{"compound": "C5H8Cu2N4", "space_group": "Pna21", "method": "r2SCAN+rVV10", "hole effective mass along [001] [m_e]": 2.5, "hole effective mass along [100] [m_e]": 5.1, "hole eff. mass (b direction) [m_e]": 17}
{"compound": "NpCoRbN3", "space_group": "P-1", "method": "r2SCAN", "hole effective mass at 4 degrees from the direction perpendicular to the bc plane [m_e]": 0.37, "hole mass 4° off [01−1] [m_e]": 4.2}
{"compound": "InSbO3", "space_group": "R3m", "method": "r2SCAN", "valence-band hole effective mass within the ab plane [m_e]": 2.0, "hole effective mass along [001] [m_e]": 2.8}
{"compound": "SrPdF4", "space_group": "I4/mcm", "method": "r2SCAN", "valence-band hole effective mass within the ab plane [m_e]": 13, "hole effective mass along [001] [m_e]": 15}
{"compound": "Mg2Ag2TeO6", "space_group": "C2/m", "method": "r2SCAN", "[10−1] hole mass [m_e]": 1.1, "hole eff. mass (b direction) [m_e]": 1.9, "hole mass 9° off [101] [m_e]": 6.7}
{"compound": "PtK2CsO2", "space_group": "Pnnm", "method": "r2SCAN+rVV10", "hole effective mass along [100] [m_e]": 7.8, "hole eff. mass (b direction) [m_e]": 12, "hole effective mass along [001] [m_e]": 12}
{"compound": "LaMgH5", "space_group": "Cmcm", "method": "r2SCAN", "hole effective mass along [100] [m_e]": 0.48, "hole effective mass along [001] [m_e]": 0.53, "hole eff. mass (b direction) [m_e]": 1.3}
{"compound": "Lu4Hf3O12", "space_group": "P-1", "method": "r2SCAN", "effective mass of holes at 34° to the c-axis [m_e]": 5.3, "hole effective mass at 24° from the normal to the ac plane [m_e]": 5.6, "hole effective mass at 27 degrees from the direction perpendicular to the bc plane [m_e]": 8.8}
{"compound": "SnCaO2S", "space_group": "P4mm", "method": "r2SCAN", "valence-band hole effective mass within the ab plane [m_e]": 0.97, "hole effective mass along [001] [m_e]": 3.6}
{"compound": "AgKCsP", "space_group": "P2_1/m", "method": "r2SCAN+rVV10", "mh at 5° to [100] [m_e]": 2.6, "hole eff. mass (b direction) [m_e]": 3.1, "hole effective mass at 5° from the normal to the ab plane [m_e]": 10}
{"compound": "HfCaSiO5", "space_group": "C2/c", "method": "r2SCAN", "hole effective mass along [001] [m_e]": 0.53}
{"compound": "ReLi2Cl6", "space_group": "Pnnm", "method": "r2SCAN", "hole effective mass along [001] [m_e]": 7.1, "hole effective mass along [100] [m_e]": 20, "hole eff. mass (b direction) [m_e]": 27}